When gaseous SH(OEt) (name: ethoxohydridosulfur) is calculated with ωB97X-D3(BJ), the r(S-H) (center to ligand) is 1.348 Å, the S–O distance is 1.646 Å and the H–S–O valence angle is 99 degrees.